formula; symmetry; method; remark; result
Tm₂Fe₃Ge₃; Amm2; DFT (PBE); -; volume 16.7 Å³/atom
NaAlSTe; Pmm2; TPSS; doubtful: it includes the strain energy of another functional's geometry; energy of formation -0.88 eV/atom
Mo₂SSe₂Te; P3m1; PBE+D3(BJ); -; "lattice constant a 3.293 Å; lattice constant c 12.76 Å; density 7.062 g/cm³; mean distance to the nearest neighbour 2.520 Å"
GeSi₇; R3; DFT-LDA; -; density of states within about 0.2 eV of the Fermi level 0.109 states/eV per atom